First-principles data

[GGA-PBEsol] Co4PtNi (space group P-6m2): bulk modulus = 241 GPa